Computed values

| compound | space group | method | result |
|---|---|---|---|
| YSc$_{2}$ZnO | P4/mmm | DFT-r2SCAN | 2p orbital population per O atom (occupied states) 4.9; occupied O 2p band centre relative to E$_{F}$ -6.94 eV |
| Pb2MnPuO6 | C2/m | r2SCAN+U | 6s orbital population per Pb atom (occupied states) 1.8; VBM-referenced center of mass of the occupied Pb 6s partial DOS -5.72 eV; 6p orbital population per Pb atom (occupied states) 0.9; VBM-referenced center of mass of the occupied Pb 6p partial DOS -3.19 eV; 3d orbital population per Mn atom (occupied states) 4.9; VBM-referenced center of mass of the occupied Mn 3d partial DOS -3.47 eV |